Calculated properties

At the r²SCAN level, tetragonal Sr4Sc2C in I41/amd shows a unit cell dimension a of 5.493 angstrom, a lattice parameter c of 34.08 angstrom, a density of 2.922 g/cc, a ⟨d_NN⟩ of 2.858 angstrom, a distance from carbon to the closest atom in its first coordination shell of 2.663 angstrom and a distance from C to its farthest first-shell neighbor of 2.755 angstrom.
According to HSE, wolframite-type NiMoO4 in P2/c (at 5 GPa) has a unit cell dimension a of 4.557 angstrom, a length of lattice vector b of 5.629 angstrom, a lattice parameter c of 4.820 angstrom, a density of 5.874 g/cc, a ⟨d_NN⟩ of 1.842 angstrom and a distance from molybdenum to the closest atom in its first coordination shell of 1.768 angstrom.
At the HSE level, trigonal Ga2SiGeO6 in P31m (at 3 GPa) shows a unit cell dimension a of 4.882 angstrom, a lattice parameter c of 5.703 angstrom, a density of 4.742 g/cc, a ⟨d_NN⟩ of 1.759 angstrom, a distance from oxygen to the closest atom in its first coordination shell of 1.639 angstrom and a distance from O to its farthest first-shell neighbor of 1.935 angstrom.
According to r²SCAN, hexagonal Na2AgAuTe2 in P-6m2 has a unit cell dimension a of 4.702 angstrom, a lattice parameter c of 8.334 angstrom, a density of 6.307 g/cc and a ⟨d_NN⟩ of 2.950 angstrom.
At the r²SCAN+rVV10 level, CO2 in Cmce (remark: doubtful) shows a unit cell dimension a of 5.285 angstrom, a length of lattice vector b of 4.757 angstrom and a lattice parameter c of 6.432 angstrom.
According to HSE, AcLaTl2Te3Se in C2/m (-0.5% biaxial strain in the (001) plane) has a unit cell dimension a of 16.11 angstrom, a length of lattice vector b of 9.297 angstrom, a lattice parameter c of 9.769 angstrom, a density of 6.748 g/cc, a ⟨d_NN⟩ of 3.226 angstrom and a distance from tellurium to the closest atom in its first coordination shell of 3.236 angstrom.
According to r²SCAN+rVV10, trigonal In2P2SnO8 in P-3 has a unit cell dimension a of 4.877 angstrom, a lattice parameter c of 9.857 angstrom, a density of 4.402 g/cc and a ⟨d_NN⟩ of 1.772 angstrom.
According to GGA-PBEsol, tetragonal Li2MnCl4 in I-42m (+0.8% biaxial strain in the (001) plane) has a unit cell dimension a of 5.583 angstrom, a lattice parameter c of 10.56 angstrom, a density of 2.125 g/cc, a ⟨d_NN⟩ of 2.340 angstrom, a distance from lithium to the closest atom in its first coordination shell of 2.366 angstrom and a distance from Li to its farthest first-shell neighbor of 2.366 angstrom.
According to r²SCAN, tetragonal Pb2CdSSe2 in I4mm has a unit cell dimension a of 4.247 angstrom, a lattice parameter c of 17.70 angstrom, a density of 7.459 g/cc, a ⟨d_NN⟩ of 2.796 angstrom, a distance from lead to the closest atom in its first coordination shell of 2.882 angstrom and a distance from Pb to its farthest first-shell neighbor of 3.263 angstrom.
According to r²SCAN, Ti6CoBi in Pm-3 (at 6 GPa) has a unit cell dimension a of 5.022 angstrom, a density of 7.277 g/cc, a ⟨d_NN⟩ of 2.445 angstrom and a mean Co-site bond distance (CN = 12) of 2.767 angstrom.
According to r²SCAN, monoclinic Ba3Zn2Sn2Pb2 in Cm has a unit cell dimension a of 13.20 angstrom, a length of lattice vector b of 4.785 angstrom, a lattice parameter c of 9.714 angstrom, a density of 6.516 g/cc, a ⟨d_NN⟩ of 2.980 angstrom and an interaxial angle β in the conventional cell of 96.90 deg.
At the GGA-PBEsol level, monoclinic Co5Cu in P2/m (+3% biaxial strain in the (010) plane) shows a unit cell dimension a of 4.406 angstrom, a length of lattice vector b of 2.407 angstrom, a lattice parameter c of 6.201 angstrom, a density of 9.045 g/cc, a ⟨d_NN⟩ of 2.407 angstrom and a distance from cobalt to the closest atom in its first coordination shell of 2.407 angstrom.
At the GGA-PBEsol level, orthorhombic Pt7Ni5 in Pmm2 (-2% biaxial strain in the (010) plane) shows a unit cell dimension a of 2.641 angstrom, a length of lattice vector b of 8.194 angstrom, a lattice parameter c of 7.252 angstrom, a density of 17.55 g/cc, a ⟨d_NN⟩ of 2.546 angstrom and a distance from nickel to the closest atom in its first coordination shell of 2.509 angstrom.
At the r²SCAN level, tetragonal HgGeBi2 in I-42d (+0.8% uniaxial strain along [110]) shows a unit cell dimension a of 6.665 angstrom, a lattice parameter c of 12.67 angstrom, a density of 8.157 g/cc, a ⟨d_NN⟩ of 2.804 angstrom, a distance from germanium to the closest atom in its first coordination shell of 2.770 angstrom and a distance from Ge to its farthest first-shell neighbor of 2.773 angstrom.
According to rVV10, MnVSe3 in P21/m has a unit cell dimension a of 6.857 angstrom, a length of lattice vector b of 3.453 angstrom, a lattice parameter c of 9.152 angstrom, a density of 5.626 g/cc, a ⟨d_NN⟩ of 2.483 angstrom and an interaxial angle β in the conventional cell of 111.0 deg.
At the HSE level, Cd2Hg2Te3S in P1 shows a unit cell dimension a of 6.398 angstrom, a length of lattice vector b of 6.404 angstrom, a lattice parameter c of 7.825 angstrom, a density of 6.601 g/cc, a ⟨d_NN⟩ of 2.678 angstrom and a distance from tellurium to the closest atom in its first coordination shell of 2.813 angstrom.
According to r²SCAN, monoclinic Pd2AlSn in P21/c (-1.6% uniaxial strain along [001]) has a unit cell dimension a of 7.080 angstrom, a length of lattice vector b of 6.653 angstrom, a lattice parameter c of 5.876 angstrom, a density of 8.604 g/cc, a ⟨d_NN⟩ of 2.555 angstrom and a distance from aluminum to the closest atom in its first coordination shell of 2.508 angstrom.
According to GGA-PBEsol, monoclinic Ti6CSe2 in C2/m has a unit cell dimension a of 10.05 angstrom, a length of lattice vector b of 3.278 angstrom, a lattice parameter c of 7.887 angstrom, a density of 5.845 g/cc, a ⟨d_NN⟩ of 2.299 angstrom and an interaxial angle β in the conventional cell of 90.61 deg.
According to r²SCAN, orthorhombic PbSn3TeSe3 in Amm2 has a unit cell dimension a of 4.327 angstrom, a length of lattice vector b of 12.31 angstrom, a lattice parameter c of 8.907 angstrom, a density of 6.492 g/cc and a ⟨d_NN⟩ of 2.944 angstrom.
At the GGA-PBEsol level, trigonal In4NPBi2 in P3m1 shows a unit cell dimension a of 3.672 angstrom, a lattice parameter c of 17.74 angstrom, a density of 7.392 g/cc, a ⟨d_NN⟩ of 2.589 angstrom, a distance from indium to the closest atom in its first coordination shell of 2.160 angstrom and a distance from In to its farthest first-shell neighbor of 3.672 angstrom.
According to r²SCAN, Ni2In3 in P-3m1 has a unit cell dimension a of 4.383 angstrom, a lattice parameter c of 5.302 angstrom, a density of 8.692 g/cc and a ⟨d_NN⟩ of 2.627 angstrom. In experiments on Ni2In3 (P-3m1), a = 4.39, c = 5.3 Å (δ', D5_13).
According to r²SCAN+D3(BJ), HfTaNb2S8 in C2/m has a unit cell dimension a of 13.16 angstrom, a length of lattice vector b of 3.430 angstrom, a lattice parameter c of 11.88 angstrom, a density of 5.545 g/cc, a ⟨d_NN⟩ of 2.466 angstrom and an interaxial angle β in the conventional cell of 116.4 deg.
According to r²SCAN, tetragonal PtRhCo8 in P4/m has a unit cell dimension a of 5.736 angstrom, a lattice parameter c of 3.579 angstrom, a density of 10.85 g/cc, a ⟨d_NN⟩ of 2.497 angstrom, a distance from rhodium to the closest atom in its first coordination shell of 2.549 angstrom and a distance from Rh to its farthest first-shell neighbor of 2.558 angstrom.
According to HSE, Cs4ZnCdSb2H2 in Pm (+0.5% uniaxial strain along [001]) has a unit cell dimension a of 7.893 angstrom, a length of lattice vector b of 4.679 angstrom, a lattice parameter c of 11.00 angstrom, a density of 4.151 g/cc, a ⟨d_NN⟩ of 2.598 angstrom and a distance from cadmium to the closest atom in its first coordination shell of 1.869 angstrom.
According to r²SCAN, rhombohedral Sc4PtZnAlGa in R3m has a unit cell dimension a of 4.710 angstrom, a lattice parameter c of 23.32 angstrom, a density of 5.972 g/cc and a ⟨d_NN⟩ of 2.804 angstrom.
According to r²SCAN, triclinic Cu2ZnSnSSe3 in P1 (-1.5% uniaxial strain along [001]) has a unit cell dimension a of 5.645 angstrom, a length of lattice vector b of 5.652 angstrom, a lattice parameter c of 6.773 angstrom, a density of 5.444 g/cc, a ⟨d_NN⟩ of 2.359 angstrom and a distance from zinc to the closest atom in its first coordination shell of 2.348 angstrom.
At the r²SCAN level, monoclinic NbW4Mo in C2/m shows a unit cell dimension a of 9.549 angstrom, a length of lattice vector b of 4.507 angstrom, a lattice parameter c of 5.505 angstrom, a density of 15.85 g/cc, a ⟨d_NN⟩ of 2.747 angstrom and an interaxial angle β in the conventional cell of 125.2 deg.
According to HSE, orthorhombic SiO2 in Ama2 (at 16 GPa) has a unit cell dimension a of 7.707 angstrom, a length of lattice vector b of 8.180 angstrom, a lattice parameter c of 4.249 angstrom, a density of 2.980 g/cc, a ⟨d_NN⟩ of 1.597 angstrom and a distance from oxygen to the closest atom in its first coordination shell of 1.595 angstrom. In the lab, SiO2 (hexagonal) at ambient pressure shows a density of 2650 kg/m³ (298 K).
According to r²SCAN, monoclinic Ni3Sb4 in C2/m (at 2.5 GPa) has a unit cell dimension a of 12.21 angstrom, a length of lattice vector b of 3.992 angstrom, a lattice parameter c of 5.413 angstrom, a density of 8.641 g/cc, a ⟨d_NN⟩ of 2.573 angstrom and a distance from antimony to the closest atom in its first coordination shell of 2.533 angstrom.
At the HSE level, orthorhombic ZrSeTe in I212121 (-0.5% uniaxial strain along [010]) shows a unit cell dimension a of 6.299 angstrom, a length of lattice vector b of 6.466 angstrom, a lattice parameter c of 11.39 angstrom, a density of 4.264 g/cc, a ⟨d_NN⟩ of 2.602 angstrom and a distance from selenium to the closest atom in its first coordination shell of 2.529 angstrom.
At the r²SCAN level, BaAl2ZrO6 in P21/c (at 2.5 GPa) shows a unit cell dimension a of 5.475 angstrom, a length of lattice vector b of 5.169 angstrom, a lattice parameter c of 10.50 angstrom, a density of 4.688 g/cc and a ⟨d_NN⟩ of 1.861 angstrom.
At the HSE06+D3 level, C12H10Cl2ZnN2O4 in P-1 (-3% uniaxial strain along [100]) shows a unit cell dimension a of 3.495 angstrom, a length of lattice vector b of 6.666 angstrom, a lattice parameter c of 14.10 angstrom, a density of 1.982 g/cc, a ⟨d_NN⟩ of 1.252 angstrom and a distance from oxygen to the closest atom in its first coordination shell of 1.015 angstrom.